First-principles data

Task: estimate the PBE result for a neutral Zr-site vacancy (V_Zr) (site 5 of 6) in Zr6HfC2N5 (P1) (28-atom cell).
Answer: D(E) averaged from about 0.4 eV below to about 0.4 eV above EF 0.218 states/eV per atom

Q: What does PBE give for a (11-20)-oriented surface of AlSrGeH (P3m1) (6.4 Å film)?
A: The vacuum work function is 4.01 eV.

Q: What does PBE+D3(BJ) give for a sheet of W3S4Se2 (Cm) (1 layer) (remark: doubtful)?
A: The effective mass of electrons is 0.35 m₀.

Q: What does r²SCAN give for orthorhombic MgSiN2 (Pna21) (remark: doubtful: it includes the strain energy of another functional's geometry)?
A: The enthalpy of formation is -1.42 eV atom⁻¹.

Q: What does PET-OMAD-S (machine-learned potential) give for NaAg2BiTe4 (Fmm2)?
A: The volume is 35.4 Å³/atom.

Task: estimate the r²SCAN result for a N atom occupying an O lattice site (N_O) (next to 3 Ca and 3 Sr) in CaSr2O3 (P-3m1) (under -2.4% of biaxial strain in the (0001) plane ({111} on the underlying cubic axes), 1 in 12).
Answer: largest local magnetic moment (spin contribution) 0.571 μ_B

Q: What does LDA give for Al4Sb3As (P-43m) (remark: doubtful: it includes the strain energy of another functional's geometry)?
A: The alloy formation enthalpy from the F-43m parent compounds AlSb and AlAs is 23.39 meV per atom.

Task: estimate the PBE result for a substitutional Ti impurity (Ti_Nb) in Nb (1 in 32).
Answer: substitution energy E_sub 0.05 eV

Q: What does PBE+rVV10L give for a (110)-oriented surface of NaCl (6.0 Å film)?
A: The electron affinity is 2.16 eV.
In experiments on NaCl (Fm-3m), the electron affinity is 0.5 eV (single crystal, from Ag vacuum threshold minus Ag contact barrier, internal photoemission threshold).

Task: estimate the PET-OMat-S (machine-learned potential) result for a neutral Sb vacancy (site 2 of 5) in Al6Sb5As (Pm) (24-atom cell, from the pure elements).
Answer: E_form 3.27 eV

Task: estimate the PBE+D3(BJ) result for Hf2ZrS6 (C2/m).
Answer: unit-cell parameter a 13.07 Å, cell length b 3.611 Å, lattice parameter c 8.491 Å, ρ_calc 5.469 g/cm3, mean nearest-neighbour distance 2.537 Å and angle β between the conventional lattice vectors a and c 104.0 deg

Task: estimate the PBEsol result for a neutral Zn vacancy (site 1 of 2) in CdZnO2 (P3m1) (32-atom cell) (remark: doubtful: the moment doesn't fit the electron count, so bands are partly filled on this k-mesh).
Answer: calculated HOMO-LUMO gap 0.000 eV

Q: What does optB88-vdW give for a Sb atom occupying a Ti lattice site (Sb_Ti) in dolomite-type BaB2TiO6 (R-3) (1 in 4)?
A: The net magnetic moment of the simulation cell (spin only) is 0.966 μ_B and the largest local magnetic moment (spin contribution) is 0.255 μ_B.

Q: What does LDA give for a neutral Se-on-Sn antisite (Se_Sn) (next to 6 Se) in Sn2SSe3 (P3m1) (24-atom cell, from the pure elements) (remark: doubtful: it includes the strain energy of another functional's geometry)?
A: The E_form is 1.45 eV.

Task: estimate the PBEsol result for the (001) surface of rutile WO2 (P42/mnm) (5.3 Å film).
Answer: D(E) averaged from about 0.2 eV below to about 0.2 eV above EF 0.170 states/eV per atom

Q: What does LDA give for a (11-20)-oriented surface of Tl3Cl2I (P-6m2) (9.2 Å film)?
A: The calculated smallest valence-to-conduction band gap at the same k-point is 2.416 eV.

Task: estimate the LDA result for a (100)-oriented surface of Sn2Cu2La (P4/nmm) (9.0 Å film) (remark: doubtful: it includes the strain energy of another functional's geometry).
Answer: γ_surf 1.19 J/m^2

Task: estimate the LDA result for a neutral P-site vacancy (V_P) in Cd2PI (P3m1) (36-atom cell, from the pure elements) (remark: doubtful: it includes the strain energy of another functional's geometry).
Answer: E_form 1.00 eV

Q: What does PET-OMAD-S (machine-learned potential) give for a (10-10)-oriented surface of ZnMgSe2 (P63mc) (3.6 Å film)?
A: The γ_surf is 0.34 J/m^2.

Task: estimate the PBEsol result for a (110)-oriented surface of WNb (Cmme) (9.2 Å film).
Answer: vacuum work function 4.05 eV

Task: estimate the PBE result for a (10-10)-oriented surface of Zr2HfN3 (P-3m1) (5.6 Å film).
Answer: vacuum work function 3.79 eV

Task: estimate the HSE06@PBE result for GaNaSi2O6 clinopyroxene.
Answer: calculated electronic band gap 6.28 eV

Q: What does PBEsol give for a neutral Na-site vacancy (V_Na) (site 1 of 2) in Zn3Na2Te4 (P-43m) (36-atom cell)?
A: The average nearest-neighbor outward relaxation at the defect site is -0.379 Å and the largest displacement of a host atom is 0.379 Å.

Task: estimate the PBE+rVV10L result for B20 CoSi.
Answer: calculated HOMO-LUMO gap 0.000 eV